Task: estimate the the study of a defect in HSE06 (with r2SCAN's lattice and size correction) result for Co<sub>Zn</sub> in ilmenite-type TiZnO<sub>3</sub>.
Answer: donor ionisation energy E<sub>C</sub> − E<sub>D</sub> calculated with HSE06 3.60 eV, defect acceptor charge transition level (CTL) relative to E<sub>V</sub> from the HSE06 hybrid functional 4.26 eV and min(E<sub>T</sub> − E<sub>V</sub>, E<sub>C</sub> − E<sub>T</sub>) for the deepest defect level in HSE06 1.28 eV

Q: What does a hydrogen-like model (on r2SCAN's band mass) give for Se on P's site in Be2Sn2As3P in C2 (remark: a hydrogen-like estimate)?
A: The donor ionisation energy E<sub>C</sub> − E<sub>D</sub> calculated with HSE06 is 0.03 eV and the min(E<sub>T</sub> − E<sub>V</sub>, E<sub>C</sub> − E<sub>T</sub>) for the deepest defect level in HSE06 is 0.03 eV.

Task: estimate the a hydrogen-like model (on r2SCAN's band mass) result for P<sub>Ge</sub> in ordered ZnSn<sub>0.5</sub>Ge<sub>0.5</sub>As<sub>2</sub> in I-4 (remark: a hydrogen-like estimate).
Answer: donor ionisation energy E<sub>C</sub> − E<sub>D</sub> calculated with HSE06 0.00 eV and min(E<sub>T</sub> − E<sub>V</sub>, E<sub>C</sub> − E<sub>T</sub>) for the deepest defect level in HSE06 0.00 eV

Q: What does the study of a defect in HSE06 (with r2SCAN+rVV10's lattice and size correction) give for Cl<sub>i</sub> in GaInCuAgTe<sub>4</sub> in I-4?
A: The donor ionisation energy E<sub>C</sub> − E<sub>D</sub> calculated with HSE06 is 0.77 eV, the defect acceptor charge transition level (CTL) relative to E<sub>V</sub> from the HSE06 hybrid functional is 0.46 eV and the min(E<sub>T</sub> − E<sub>V</sub>, E<sub>C</sub> − E<sub>T</sub>) for the deepest defect level in HSE06 is 0.46 eV.

Q: What does the study of a defect in HSE06 (with r2SCAN's lattice and size correction) give for La<sub>Ba</sub> in Ti<sub>6</sub>BaO<sub>13</sub> in P-1?
A: The donor ionisation energy E<sub>C</sub> − E<sub>D</sub> calculated with HSE06 is 0.67 eV and the min(E<sub>T</sub> − E<sub>V</sub>, E<sub>C</sub> − E<sub>T</sub>) for the deepest defect level in HSE06 is 0.67 eV.

Task: estimate the a hydrogen-like model (on r2SCAN's band mass) result for Y<sub>Sr</sub> in B1 SrO (remark: a hydrogen-like estimate).
Answer: donor ionisation energy E<sub>C</sub> − E<sub>D</sub> calculated with HSE06 0.02 eV and min(E<sub>T</sub> − E<sub>V</sub>, E<sub>C</sub> − E<sub>T</sub>) for the deepest defect level in HSE06 0.02 eV

Q: What does the study of a defect in HSE06 (with r2SCAN+rVV10's lattice and size correction) give for Co<sub>Sn</sub> in 4H-SnS<sub>2</sub>?
A: The donor ionisation energy E<sub>C</sub> − E<sub>D</sub> calculated with HSE06 is 1.20 eV, the defect acceptor charge transition level (CTL) relative to E<sub>V</sub> from the HSE06 hybrid functional is 1.02 eV and the min(E<sub>T</sub> − E<sub>V</sub>, E<sub>C</sub> − E<sub>T</sub>) for the deepest defect level in HSE06 is 1.02 eV.

Q: What does the study of a defect in HSE06 (with r2SCAN's lattice and size correction) give for Ni on Zn's site in ZnMoO4 in P2/c?
A: The donor ionisation energy E<sub>C</sub> − E<sub>D</sub> calculated with HSE06 is 3.07 eV, the defect acceptor charge transition level (CTL) relative to E<sub>V</sub> from the HSE06 hybrid functional is 3.49 eV and the min(E<sub>T</sub> − E<sub>V</sub>, E<sub>C</sub> − E<sub>T</sub>) for the deepest defect level in HSE06 is 0.65 eV.

Q: What does the study of a defect in HSE06 (with r2SCAN+rVV10's lattice and size correction) give for P<sub>Sn</sub> in Sn<sub>2</sub>O<sub>3</sub> in R-3?
A: The donor ionisation energy E<sub>C</sub> − E<sub>D</sub> calculated with HSE06 is 1.25 eV, the defect acceptor charge transition level (CTL) relative to E<sub>V</sub> from the HSE06 hybrid functional is 1.99 eV and the min(E<sub>T</sub> − E<sub>V</sub>, E<sub>C</sub> − E<sub>T</sub>) for the deepest defect level in HSE06 is 1.25 eV.

Task: estimate the the study of a defect in HSE06 (with r2SCAN+rVV10's lattice and size correction) result for Sb<sub>Ge</sub> in ordered GeSe<sub>0.25</sub>S<sub>0.75</sub> in P-1.
Answer: donor ionisation energy E<sub>C</sub> − E<sub>D</sub> calculated with HSE06 0.46 eV, defect acceptor charge transition level (CTL) relative to E<sub>V</sub> from the HSE06 hybrid functional 1.18 eV and min(E<sub>T</sub> − E<sub>V</sub>, E<sub>C</sub> − E<sub>T</sub>) for the deepest defect level in HSE06 0.46 eV

Task: estimate the the study of a defect in HSE06 (with r2SCAN+rVV10's lattice and size correction) result for interstitial Pb in PbS in Cmcm.
Answer: donor ionisation energy E<sub>C</sub> − E<sub>D</sub> calculated with HSE06 0.35 eV and min(E<sub>T</sub> − E<sub>V</sub>, E<sub>C</sub> − E<sub>T</sub>) for the deepest defect level in HSE06 0.38 eV

Q: What does a hydrogen-like model (on r2SCAN+rVV10's band mass) give for Br<sub>Te</sub> in ordered CdTe<sub>0.2</sub>Se<sub>0.8</sub> in P3m1 (remark: a hydrogen-like estimate)?
A: The donor ionisation energy E<sub>C</sub> − E<sub>D</sub> calculated with HSE06 is 0.02 eV and the min(E<sub>T</sub> − E<sub>V</sub>, E<sub>C</sub> − E<sub>T</sub>) for the deepest defect level in HSE06 is 0.02 eV.

Task: estimate the the study of a defect in HSE06 (with r2SCAN's lattice and size correction) result for Cl<sub>As</sub> in ZB GaAs.
Answer: donor ionisation energy E<sub>C</sub> − E<sub>D</sub> calculated with HSE06 0.15 eV and min(E<sub>T</sub> − E<sub>V</sub>, E<sub>C</sub> − E<sub>T</sub>) for the deepest defect level in HSE06 0.15 eV

Task: estimate the the study of a defect in HSE06 (with r2SCAN's lattice and size correction) result for Sb<sub>Si</sub> in beta-Si<sub>3</sub>N<sub>4</sub>.
Answer: donor ionisation energy E<sub>C</sub> − E<sub>D</sub> calculated with HSE06 2.83 eV, defect acceptor charge transition level (CTL) relative to E<sub>V</sub> from the HSE06 hybrid functional 2.94 eV and min(E<sub>T</sub> − E<sub>V</sub>, E<sub>C</sub> − E<sub>T</sub>) for the deepest defect level in HSE06 2.83 eV

Task: estimate the the study of a defect in HSE06 (with r2SCAN+rVV10's lattice and size correction) result for Fe<sub>C</sub> in rhombohedral C60 polymer (C) in R-3m.
Answer: donor ionisation energy E<sub>C</sub> − E<sub>D</sub> calculated with HSE06 0.45 eV and min(E<sub>T</sub> − E<sub>V</sub>, E<sub>C</sub> − E<sub>T</sub>) for the deepest defect level in HSE06 0.45 eV

Task: estimate the the study of a defect in HSE06 (with r2SCAN's lattice and size correction) result for Mo on Zr's site in Hf3ZrO8 in P-1.
Answer: donor ionisation energy E<sub>C</sub> − E<sub>D</sub> calculated with HSE06 2.98 eV, defect acceptor charge transition level (CTL) relative to E<sub>V</sub> from the HSE06 hybrid functional 3.88 eV and min(E<sub>T</sub> − E<sub>V</sub>, E<sub>C</sub> − E<sub>T</sub>) for the deepest defect level in HSE06 2.56 eV